Calculated properties

LiPt2CdGa2 (P-3m1, trigonal); r²SCAN; imaginary part of the interband dielectric function at 3 eV 6.4; imaginary part of the interband dielectric function at 5 eV 6.3
ordered Sr0.5Ca0.5Ir2 (F-43m, cubic); r²SCAN; imaginary part of the interband dielectric function at 3 eV 12; imaginary part of the interband dielectric function at 5 eV 5.7
Zr6NiSi2 (P-62m); r²SCAN; imaginary part of the interband dielectric function at 0.5 eV 74; imaginary part of the interband dielectric function at 0.75 eV 43; imaginary part of the interband dielectric function at 1 eV 32; imaginary part of the interband dielectric function at 1.25 eV 29; imaginary part of the interband dielectric function at 1.5 eV 29; imaginary part of the interband dielectric function at 2 eV 19
LiPdCd2 (Fm-3m, cubic); r²SCAN; imaginary part of the interband dielectric function at 0.5 eV 18; imaginary part of the interband dielectric function at 0.75 eV 20; imaginary part of the interband dielectric function at 1 eV 23; imaginary part of the interband dielectric function at 1.25 eV 10; imaginary part of the interband dielectric function at 1.5 eV 6.0; imaginary part of the interband dielectric function at 2 eV 2.3
Y4B3C4 (P-1, triclinic); r²SCAN; imaginary part of the interband dielectric function at 3 eV 7.8; imaginary part of the interband dielectric function at 5 eV 5.4
Mg2In (P-62m, hexagonal); r²SCAN; imaginary part of the interband dielectric function at 0.5 eV 45; imaginary part of the interband dielectric function at 0.75 eV 52; imaginary part of the interband dielectric function at 1 eV 39; imaginary part of the interband dielectric function at 1.25 eV 45; imaginary part of the interband dielectric function at 1.5 eV 67; imaginary part of the interband dielectric function at 2 eV 32
Zn28In (I-43m, cubic); r²SCAN; imaginary part of the interband dielectric function at 3 eV 6.2; imaginary part of the interband dielectric function at 5 eV 1.3
YSc2Ga6 (P6/mmm, hexagonal); r²SCAN; imaginary part of the interband dielectric function at 0.5 eV 17; imaginary part of the interband dielectric function at 0.75 eV 27; imaginary part of the interband dielectric function at 1 eV 24; imaginary part of the interband dielectric function at 1.25 eV 22; imaginary part of the interband dielectric function at 1.5 eV 21; imaginary part of the interband dielectric function at 2 eV 21